Formula  Space group  System  Theory  Remark  Result
a 3-atom Sb cluster on hydroxylated α-Al2O3(0001), with 15.3 bridging OH per nm²  -  unreacted with the surface  GGA-PBEsol  the same calculation in r2SCAN+rVV10 missed its lab check; the flat form isn't level  energy of the heaped or upright form less the flat-lying form 0.54 eV
Si2Cl6(ads) → SiCl2SiCl3(ads) + Cl(ads) on Si-terminated CoSi2(111), acac-precovered at 3.4 nm⁻²  -  1.49 nm² cell, acac: acetylacetonate  RPBE//rev-vdW-DF2  the layer has a lower arrangement that the search missed; counts from the reactant's rearranged layer; the top may be too high, as its layer is in a higher form than the reactant's; the barrier may be too low, as DFT didn't follow the whole path  energy of the transition state relative to the gas-phase reactant 2.14 eV
Br-Si(100)(2×1) with one Si-Br bond on each dimer atom  -  one impact of a neutral 5 eV Cl atom, incident along the normal, aimed at a point 0.1 Å from the highest Si atom, on a line that passes 0.77 Å from Br 2.1 Å above the top and 0.10 Å from Si at the top, slab at 0 K, depths below the host's highest atom, negative above it  r2SCAN molecular dynamics  one trajectory, not a mean  distance from the projectile to its nearest atom (at 1.3 fs) 3.86 Å; distance from the projectile to its nearest atom (at 13 fs) 3.25 Å; distance from the projectile to its nearest atom (at 24.7 fs) 2.64 Å; distance from the projectile to its nearest atom (at 36.7 fs) 2.06 Å; distance from the projectile to its nearest atom (at 45.6 fs) 1.85 Å; distance from the projectile to its nearest atom (at 57.5 fs) 2.11 Å
amorphous In-Zn oxide (In:Zn = 2:1)  -  O atom (of a hydroxyl; neighbours In at 2.07 Å (which has 5 O), In at 2.15 Å (6 O); H at 0.989 Å; 0.99 Å from the defect) at interstitial H (charge +1; as a hydroxyl; nearest metals Zn at 2.4 Å, In at 2.6 Å, In at 2.7 Å, In at 2.7 Å and Zn at 3.0 Å)  r2SCAN ΔSCF  a learned potential made the glass; includes a lasting rearrangement of the glass; without the cell's charged background, about 0.2 eV higher per unit of positive charge  core-level O 1s binding-energy shift (relative to its element's mean in the defect-free film) 1.33 eV
bare Si0.25Ge0.75(001)-2×1  -  band of the scissor of SiH2 bonded to C and Si (one mode per cell) at the reacting site after the step SiH3CH3(g) → SiH2CH3* + H* (at the two atoms of one dimer (bare Si and bare Si)), 2.5 nm² cell  rev-vdW-DF2  not checked against measurements; the product may have lower forms  infrared intensity (per cell, field normal to the surface) 2.9 km/mol
amorphous phase of GeS2  -  one HF molecule, at one cell's bottleneck, centred 2.37 Å from the nearest atom of the undisturbed glass, closest contact H to S 2.02 Å, at the transition state  r2SCAN+rVV10  a learned potential made the glass  Bader charge of the molecule -0.09 e; bond length in the molecule 0.956 Å; largest displacement of an atom of the glass 0.75 Å; strain energy of the glass 0.21 eV
OH⁻-induced Si–Si cleavage of Si(OH)3-SiH2F in water (cluster model for Si)  -  3 further explicit waters, etchant at 1 mol/L, associative path  ωB97M-V/SMD//B3LYP-D4  this method missed its lab check  gas-phase electronic part of the Gibbs energy barrier at 25 °C 18.9 kJ/mol; continuum solvation part of the Gibbs energy barrier at 25 °C 19.0 kJ/mol; zero-point part of the Gibbs energy barrier at 25 °C -0.8 kJ/mol; thermal enthalpy part of the Gibbs energy barrier at 25 °C -4.2 kJ/mol; entropic (-TΔS) part of the Gibbs energy barrier at 25 °C 12.0 kJ/mol
Ru(acac)2(CO)2* → Ru(acac)2(CO)* + CO* step on ruthenium (0001) bearing 5.0 adsorbed O atoms per nm²  -  1.59 nm² cell, acac: acetylacetonate  harmonic transition-state theory on optB88-vdW//rev-vdW-DF2  the same calculation in rev-vdW-DF2 missed its lab check on clean surfaces' barriers; any barrier to entering the layer is left out; may be too fast, as any rise to the separated fragments isn't counted  log10 of the reaction probability per collision from the gas (300 °C, if the layer doesn't block it) 0.0
bare monoclinic HfO2(-111)  -  S atom (in CH3S; bonded to C, and to 2 Hf of the surface; accepting an H bond from O) of reacted MeSH (split into CH3S (on Hf) and H (on O)), coverage 0.76 per nm²  r2SCAN on r2SCAN+rVV10 geometries  other products may be lower  Bader charge of S (ground state) -0.61 e; Bader charge of S (with the core hole, counting its charge) -0.34 e; adsorbate's gain of Bader electrons with the core hole (which overstates the charge transfer) 0.32
amorphous phase of La2Si2O7  -  reaction La-O + H2 → La-H + H-O of one molecule with one La-O bond, mean over 3 typical bonds  r2SCAN on r2SCAN+rVV10 geometries  the same calculation in r2SCAN+rVV10 missed its lab check on reaction energies; a learned potential made the glass; the search is unsure in glasses with a metal; many such bonds gave no path; at some sites the attacked bond doesn't fully break  reaction energy (from the free gas and the empty glass, negative if favourable) 1.74 eV
GaN  -  Cd–Mn defect pair (Cd_{Ga}–Mn_{Ga}), charge +1, spin 1, about Cs symmetry, nucleus: N with 1 Mn at 1.74 Å, 2 Ga at 2.01 Å and 1 Cd at 2.28 Å, 1.74 Å from the atom with the most spin  r2SCAN on HSE06 geometries  -  quadrupole coupling eQVzz/h of ¹⁴N 0.90 MHz; net spin on the atom (in its Voronoi cell) 0.001 electrons
W(110)/a-HfO2/W(110) (+6.2 O/nm²)  -  O atom (bonded to 3 W at 2.06 to 2.35 Å and 1 Hf at 2.06 Å; 2.6 Å from the defect's centre; 1.4 Å outside the electrode's outer plane) at interstitial O (1.3 Å outside the electrode's outer plane) in a stack  LAK ΔSCF on r2SCAN geometries  atoms' shifts narrowly missed their lab check; one small model of the interface; the stack has a lower, rebuilt form; includes a wider rearrangement of the stack  core-level O 1s binding-energy shift (relative to the same atom without the defect) 0.52 eV
bare rutile SnO2(110)  -  ordered monolayer of the carboxylic acid C13H23F3O2 (R-COOH → RCOO* + H*, R = 12,12,12-trifluorododecyl, H* on a surface anion), 2.33 molecules per nm², 1 per cell  rev-vdW-DF2  this kind of calculation missed its lab check; sensitive to the slab's thickness; such tilts were far too large  tilt of the tails from the surface normal 66 degrees
ZrHF3 adsorbate on D0₂₃-type ZrAl3(110), Al termination  -  -  optB88-vdW//rev-vdW-DF2  the same calculation in rev-vdW-DF2 missed its lab check  formation energy (against Zr(s), HF(g) and H2(g)) -7.11 eV
ordered Hf0.5Zr0.5O2  No. 7  Ti–H defect pair (Ti_{Hf}–H_{i}), polar orthorhombic phase, Hf and Zr in alternate (001) planes, charge 0, spin 1/2, about C1 symmetry, nucleus: O with 1 Hf at 2.03 Å, 1 Zr at 2.12 Å, 1 H at 2.14 Å and 1 Ti at 2.15 Å, 2.15 Å from the atom with the most spin  HSE  -  isotropic ¹⁷O hyperfine coupling a 2.49 MHz; axial ¹⁷O hyperfine coupling b (A∥ = a + 2b) -1.39 MHz; quadrupole coupling eQVzz/h of ¹⁷O 1.68 MHz; field-gradient asymmetry η 0.51; net spin on the atom (in its Voronoi cell) 0.009 electrons; net p spin on the atom (in its PAW sphere) -0.001 electrons
amorphous Ta2O5 layer between (001)-oriented TiN electrodes with an additional 5.2 oxygen atoms per square nanometre  -  interstitial H (2.4 Å into the amorphous Ta2O5 from the electrode's outer plane; nearest its centre are H at 0.0 Å, O at 1.0 Å and O at 2.3 Å) in a stack  PBEsol on r2SCAN geometries  atoms' shifts narrowly missed their lab check; one small model of the interface  initial-state Ta 4f binding-energy shift caused by the defect (mean over 2 atoms 3.6 Å from the defect's centre) 0.04 eV
monoclinic Ga2O3  -  Mo incorporated on the Ga sublattice (Mo_{Ga}), on the Ga site with 6 O neighbours at a mean 2.00 Å, net spin 2 μB at charge +1 and 3 μB at charge 0  r²SCAN  such barriers missed their lab check, and real ones can be far lower  classical capture barrier from the configuration-coordinate curves (electron capture at charge +1) 0.02 eV; Marcus capture barrier (electron capture at charge +1) 0.02 eV
cubic RhAl  No. 221  Sc incorporated on the Rh sublattice (Sc_{Rh})  PBEsol on r2SCAN geometries  not checked against measurements; may not be converged with the cell's size  solution energy (against bulk Sc and bulk Rh) 2.38 eV
first transition state in the aqueous cleavage of the Si-Si bond of Si(OH)3-SiH2BH3⁻ (a cluster model of boron-doped silicon) by OH⁻  -  3 further explicit waters, etchant at 1 mol/L, associative path; at this point: Si-O forms  ωB97M-V/SMD//B3LYP-D4  continuum solvation is poor at so high a charge  Si-Si Wiberg bond order (bond to the leaving group) 0.90; intrinsic atomic orbital charge on the central Si 1.49 e; intrinsic atomic orbital charge on the leaving Si 0.23 e; Si-O Wiberg bond order (forming bond) 0.21
HfSiO4  I41/amd  Al on Si's site next to Ti on Hf's site, charge -1  r²SCAN  such values missed their lab check  initial-state O 1s binding-energy shift from the perfect crystal (one atom 0.5 Å from the defect's centre) -0.54 eV; initial-state O 1s binding-energy shift from the perfect crystal (one atom 2.3 Å from the defect's centre) -0.35 eV; initial-state O 1s binding-energy shift from the perfect crystal (one atom 2.4 Å from the defect's centre) -0.35 eV; initial-state O 1s binding-energy shift from the perfect crystal (one atom 2.7 Å from the defect's centre) -0.34 eV; initial-state O 1s binding-energy shift from the perfect crystal (mean over 2 atoms 2.8 Å from the defect's centre, the lower in value of 2 sorts there) -1.06 eV; initial-state O 1s binding-energy shift from the perfect crystal (mean over 2 atoms 2.8 Å from the defect's centre, the higher in value of 2 sorts there) -0.18 eV
the aqueous cleavage of the Ge-O bond of Ge(OH)F2-OSiH3 (a cluster model of SiGe's oxide) by OH⁻  -  3 further explicit waters, etchant at 1 mol/L, associative path  ωB97M-V/SMD//B3LYP-D4  this method missed its lab check  electronic energy of the reactant complex relative to the separated reactants -104.8 kJ/mol; electronic energy of the first transition state relative to the separated reactants (Ge-O forms) -83.4 kJ/mol; electronic energy of the first intermediate relative to the separated reactants (adduct) -107.2 kJ/mol; electronic energy of the second transition state relative to the separated reactants (2 H transfers) -88.0 kJ/mol; electronic energy of the second intermediate relative to the separated reactants (adduct) -180.6 kJ/mol; electronic energy of the third transition state relative to the separated reactants (Ge-O forms) -153.7 kJ/mol
cubic ordered In0.25Al0.75P  No. 215  W incorporated on the In sublattice (W_{In}), an ordered alloy  r2SCAN with HSE06 band edges  a further charge may be stable  lowest stable charge -1 e
polar Pca2₁ phase of Hf0.25Zr0.75O2 with 3.12 cat.% Ba and compensating vacancies on 1.56% of O sites  -  stress-free, one quasi-random Zr24Hf7BaO63 cell, single domain, axis 1 the long one and 3 along the polarization as counted from fluorite  GGA-PBEsol  not checked against measurements  elastic constant C44 81 GPa; elastic constant C55 79 GPa; elastic constant C66 110 GPa
Si-site N complexed with H in the vicinity of the Si(001)–Si3N4 interface  -  2.1 Å into the Si from interface 1  HISS  one site in one model; includes a wider rearrangement of the stack; not checked against measurements  passivation reaction energy (negative if exothermic) exchanging atoms with H2 molecules (Fermi level at mid-gap of Si) -1.42 eV
the aqueous equilibrium [CeF4(H2O)3]⁻ ⇌ [CeF4(OH)(H2O)]²⁻ + H2O + H⁺  -  -  LC-ωPBE-D3(BJ)/SMD//B3LYP-D4 with no outer waters and a literature proton hydration energy  the same calculation in ωB97M-V/SMD missed its lab check; the method's mean absolute error on like measurements is 4.1 log units  pKa at 25 °C 15.2
a-In–Ga–Zn–O with cation ratio In:Ga:Zn = 1:2:1  -  O atom (neighbours Ga at 1.84 Å (which has 3 O), Zn at 1.88 Å (4 O), In at 2.04 Å (6 O); 3.01 Å from the defect) at an O vacancy holding one H (charge 0; as H on metal; the missing O was bonded to 2 Ga and 1 Zn; nearest metals Zn at 1.7 Å, Ga at 1.9 Å, Ga at 1.9 Å, Ga at 3.1 Å and Zn at 3.3 Å)  r²SCAN  a learned potential made the glass; it may ionize in a larger cell; this form is never the stable one in HSE06  net s spin on the atom (in its PAW sphere) 0.009 electrons; net p spin on the atom (in its PAW sphere) 0.039 electrons
β-Si3N4(0001) with 6.0 NH2 and 6.0 NH per nm²  -  reaction N-SiH(NMe2)2* + NH3 + NH3 → N-SiH(NH2)(NMe2)* + HNMe2 + NH3 (co-reactant's ligand exchange; following N-H* + SiH(NMe2)3 → N-SiH(NMe2)2* + HNMe2; the grafted Si is bonded to one NH of the surface), 1.50 nm² cell  transition-state theory on HSE06-D3(BJ)//r2SCAN+rVV10 with a CCSD(T) cluster correction  r2SCAN+rVV10 missed its lab check on barriers  log10 of the rate constant of crossing the barrier in s⁻¹ (from the adsorbed state, 100 °C) -13.8; log10 of the rate constant of crossing the barrier in s⁻¹ (from the adsorbed state, 200 °C) -9.0; log10 of the rate constant of crossing the barrier in s⁻¹ (from the adsorbed state, 300 °C) -5.9; log10 of the rate constant of crossing the barrier in s⁻¹ (from the adsorbed state, 400 °C) -3.7
an O vacancy holding one H in amorphous Sn-Zn oxide (Sn:Zn = 2:1)  -  6 sampled sites that can trap electrons, Fermi level at the conduction band minimum  HISS  a learned potential made the glass; not checked against measurements  share of sites whose stable charge is +1 100 %
intermediate in the aqueous oxidation of the Si-H bond of Si(SiH3)2(OH)-H (a cluster model of silicon) by H2O2 with F⁻  -  3 further explicit waters, etchant at 1 mol/L, its parts already together, multistep oxidation; at this point: adduct  B3LYP-D4/C-PCM  -  Si-H distance (bond to the leaving group) 1.489 Å
diamond (C)  -  substitutional Mo dopant (Mo_{C}), in its lowest form at each charge  r²SCAN  -  relaxation volume (charge -1, Fermi level at the valence band top) 14.7 Å³; relaxation volume (charge -1, Fermi level at the conduction band bottom) 13.9 Å³; slope of the formation energy with tensile biaxial strain in the (001) plane (charge -1, Fermi level at the valence band top, minimum over orientations) -769 meV/%; slope of the formation energy with tensile biaxial strain in the (001) plane (charge -1, Fermi level at the valence band top, maximum over orientations) -679 meV/%; slope of the formation energy with tensile strain under uniaxial stress along [110] (charge -1, Fermi level at the valence band top, minimum over orientations) -379 meV/%; slope of the formation energy with tensile strain under uniaxial stress along [110] (charge -1, Fermi level at the valence band top, maximum over orientations) -335 meV/%
In-Ga-O in the amorphous phase (In:Ga at. ratio 1:2)  -  O atom (bonded to 1 In and 2 Ga; 2.64 Å from the defect) at interstitial H (charge -1; as H on metal; nearest metals Ga at 1.7 Å, Ga at 1.9 Å, In at 3.3 Å, Ga at 3.4 Å and Ga at 3.4 Å)  r²SCAN  such values missed their lab check; a learned potential made the glass; usually not the lowest form at this charge  quadrupole coupling C_Q of ¹⁷O 4.99 MHz; field-gradient asymmetry η 0.47
clean Pt(111)  -  reaction Ti(NMe2)4 → Ti(NMe2)3* + NMe2* (dissociative adsorption), 1.07 nm² cell  r2SCAN+rVV10  not checked against measurements; its electronic state is in doubt; other bonds change too  reaction energy (from the separated reactants to the product) -3.04 eV